Simulation summary

compound  case  functional  remark  result
ring-closed C(CH(CH2)(CH3))CHCC(CH3)(O)CHCH adsorbed on ruthenium (10-15)  -  rev-vdW-DF2  -  net Bader charge on the adsorbate -1.29 e; work function change on adsorption (one adsorbate per 1.69 nm²) -0.48 eV; highest harmonic wavenumber of the adsorbate 3018 cm-1
SiMe3(NMe2) adsorbed on hydroxylated bixbyite Y2O3(111), with 3.1 bridging OH per nm²  coverage 0.52 per nm², intact  r²SCAN+rVV10  -  net Bader charge on the adsorbate -0.06 e; vacuum level shift on adsorption -0.12 eV
SF4 adsorbed on α-cristobalite SiO2(101) with 4.9 single silanols per nm²  coverage 0.61 per nm², intact  r²SCAN+rVV10  -  net Bader charge on the adsorbate -0.02 e; vacuum level shift on adsorption -0.03 eV
H2O on the diamond (100) (2×1) reconstructed surface with each dimer atom capped by one H  coverage 0.99 per nm², intact  r²SCAN+rVV10  -  net Bader charge on the adsorbate -0.01 e; vacuum level shift on adsorption 0.18 eV
H2O on the AlN(0001) surface with three F atoms per four top-layer Al  coverage 1.00 per nm², intact  r²SCAN+rVV10  the slab has an unscreened polarization field; a bond of the surface opens  net Bader charge on the adsorbate 0.00 e; vacuum level shift on adsorption 0.21 eV
CHNH2 on the (110) surface of molybdenum  -  rev-vdW-DF2  -  net Bader charge on the adsorbate -0.66 e; work function change on adsorption (one adsorbate per 1.12 nm²) -0.64 eV; highest harmonic wavenumber of the adsorbate 3429 cm-1
Ni(tmeda)Cl adsorbed on Al/Ni-terminated NiAl(110)  tmeda: tetramethylethylenediamine  rev-vdW-DF2  some starts fell apart, so it may be short-lived  net Bader charge on the adsorbate -0.98 e; work function change on adsorption (one adsorbate per 1.64 nm²) -1.18 eV; highest harmonic wavenumber of the adsorbate 3056 cm-1
I-precovered Rh(111) (4.0 I per nm²) with adsorbed RhCl(CO)  1.01 nm² cell  rev-vdW-DF2  -  net Bader charge on the adsorbate -0.51 e; work function change on adsorption 0.38 eV; highest harmonic wavenumber of the adsorbate 1773 cm-1